We ran HSE06 on a (11$\bar{2}$0) slab of IrRhCoNi in R3m (7.9 Å film) and found that its net magnetic moment μ is 1.21 μ_B/atom.